First-principles data

At the PET-OMat-S (machine-learned potential) level, ordered In0.5Al0.5P0.75As0.25 in P3m1, no. 156 shows a formation energy of -0.37 eV/atom.
According to PBEsol, ScIr2Al3 in P6/mmm has a formation energy of -0.75 eV/atom.
According to HSE06, AuAlTe2 in I-42d has a formation energy of -0.41 eV/atom.
According to HSE06, ordered Mo0.5W0.5Ge2 in Cmmm, no. 65 has a formation energy of -0.06 eV/atom.
According to PET-OMAD-S (machine-learned potential), InKS2 in R3m, no. 160 has a formation energy of -0.94 eV/atom.
According to r²SCAN, TiWZrN2 in Cc, no. 9 has a formation energy of -1.17 eV/atom.
According to PBEsol, In3Zr2HfMg6 in C2/m, no. 12 has a formation energy of -0.19 eV/atom.
At the r²SCAN level, AuScS2 in R3m, no. 160 shows a formation energy of -1.27 eV/atom.